Simulation summary

Crystal; Symmetry; Case; Theory; Remark; Shortest H–Si interatomic distance [Å]; Bond-stretching force constant k between H and its nearest Si neighbor [eV/Å²]; Distance from H to each of its 2nd to 4th closest Si neighbours [Å]; H–Si stretching force constant for the 2nd to 4th nearest Si atoms [eV/Å²]; 5th to 7th shortest H–Si interatomic distance [Å]; Radial spring constant between hydrogen and the 5th to 7th closest silicon atoms [eV/Å²]
diamond cubic Si; Fd-3m; interstitial H, charge -1; HSE06; from a small supercell, whose images affect the defect strongly; 1.73; 1.3; 2.45; -0.6; 2.62; 0.8